| crystal | space group | theory | lowest optical phonon at the zone centre (negative if imaginary) [cm⁻¹] |
|---|---|---|---|
| PbSi₅Ge₆ | C2, No. 5 | DFT (PBEsol) | 55.95 |